alpha-aluminum oxide in R-3c, Au in an interstitial position, charge 0, spin 1/2, about C1 symmetry, nucleus: Al with 5 O at 1.79 to 1.95 Å, 2.28 Å from the atom with the most spin by HSE06 (remark: this charge is never the stable one; the isotropic part lacks core polarization) → smallest-magnitude principal value of the ²⁷Al hyperfine tensor 129 MHz, principal ²⁷Al hyperfine coupling of second-largest magnitude 129 MHz, principal ²⁷Al hyperfine coupling of largest magnitude 154 MHz